Simulation summary

crystal  symmetry  system  theory  remark  result
CaPb3  Pm-3m  -  AM05  without LO-TO splitting  ω_max(Γ) 153 cm^-1
Sc6GaN7  Immm  biaxial ε∥ = +1%, (100) plane  GGA-PBEsol  -  longest N bond length in the first coordination shell 2.256 Å; out-of-plane strain normal to (100) -0.449 %
BiO2  P42/mnm  initial structure: Imma  MACE-MPA-0 (machine-learned potential)  -  energy difference ΔE with respect to the fluorite structure -81.72 meV/atom
CdZn3S2Se2  R3m  biaxial ε∥ = +2.4%, (11-20) plane  r²SCAN  -  out-of-plane strain normal to (11-20) -1.803 %
Na2TiWO6  P4/mmm  -  PET-MAD-S 1.6 (machine-learned potential)  -  compression modulus 175 GPa
SnReSe4  P2/m  -  GGA-PBE  -  total magnetic moment per atom 0.16 μB per atom
Ti4Nb4Si5Ge3  Pm  +1.5% uniaxial strain along [100], other dimensions held  revTPSS  -  density of states within about 0.4 eV of the Fermi energy 0.544 states/eV per atom
GaPN2O  Cm  -1.5% biaxial strain in the (001) plane  HSE06@PBE  -  computed E_gap 5.72 eV
TiSeTe  P-6m2  -  DFT-LDA  -  density of states within about 0.2 eV of the Fermi energy 0.613 states/eV per atom
Pd5NiTe6  P-3m1  -  PET-OMat-S (machine-learned potential)  -  formation energy per atom -0.34 eV/atom
ordered Ge2.5Si0.5N4  I-4  biaxial ε∥ = +1%, (001) plane  PET-OMAD-S (machine-learned potential)  -  cell volume per atom 11.1 Å³/atom
ordered Hf0.5Zr0.5O2  P21/m  -  GGA-PBEsol  -  a 6.267 Å; cell length b 3.571 Å; unit cell dimension c 6.269 Å; density 8.440 g/cm³; mean nearest-neighbor separation 2.065 Å; ∠(a, c) of the conventional cell 110.6 °
CoAl3  Pm-3m  +3% uniaxial strain along [111]  r²SCAN  -  cell volume per atom 13.5 Å³/atom
Ag2GaAlS4  C2  -  r²SCAN+rVV10  -  cell volume per atom 21.1 Å³/atom
HfMoSi4  Cmme  in the WMoSi4 lattice  LAK  doubtful  density of states within about 0.4 eV of the Fermi energy 0.265 states/eV per atom
Ta2NbVO10  Pm  +3% uniaxial strain along [100]  MACE-MPA-0 (machine-learned potential)  -  cell volume per atom 14.2 Å³/atom